| compound | system | theory | remark | ΔE_pot(t = 1.3 fs) [eV] | ΔE_pot(t = 10.3 fs) [eV] | ΔE_pot(t = 19.3 fs) [eV] | ΔE_pot(t = 28.3 fs) [eV] | ΔE_pot(t = 29.8 fs) [eV] | ΔE_pot(t = 43.2 fs) [eV] |
|---|---|---|---|---|---|---|---|---|---|
| amorphous SiO2 with 1.4 free OH groups per nm² | one impact of a neutral 25 eV Kr atom, incident along the normal, on a line that passes 0.34 Å from O 0.6 Å below the top and 1.46 Å from Si 1.2 Å below the top, slab at 0 K, depths below the host's highest atom, negative above it | r2SCAN molecular dynamics | the total energy wasn't well conserved; one trajectory, not a mean; a learned potential made the glass | -0.02 | 0.17 | 1.99 | 6.01 | 6.28 | 9.95 |